Simulation summary

Na2Sn2S3 [Cm] by r2SCAN+rVV10 -> electron effective mass m* 0.90 m_e
gallium(II) iodide [R3c, rhombohedral] by r2SCAN+rVV10 -> electron effective mass m* 1.30 m_e
Br2ClMo [Pmmn, orthorhombic] by r2SCAN+U+rVV10 -> electron effective mass m* 1.70 m_e
AcHICl [R3m] by r2SCAN+rVV10 -> electron effective mass m* 0.72 m_e
EuHfO7Si2 [C2, monoclinic] by DFT (r2SCAN) -> electron effective mass m* 0.50 m_e
silver beryllium fluoride (AgBeF3) [C2/c, monoclinic] by DFT (r2SCAN) -> electron effective mass m* 0.66 m_e
Ni2O24P6Ti3V [P1, triclinic] by r2SCAN+U -> electron effective mass m* 38.00 m_e
AtHLi2O [Pnma, orthorhombic] by DFT (r2SCAN) -> electron effective mass m* 0.35 m_e
Rb4SeS [P4/mmm] by r2SCAN+rVV10 -> electron effective mass m* 0.35 m_e
BCa3N3 [P4/mmm, tetragonal] by DFT (r2SCAN) -> electron effective mass m* 0.42 m_e
rubidium copper gold sulfide (Rb2CuAuS2) [C2/m, monoclinic] by r2SCAN+rVV10 -> electron effective mass m* 0.36 m_e
ordered ZnSe0.8S0.2 [R3m, rhombohedral] by DFT (r2SCAN) -> electron effective mass m* 0.15 m_e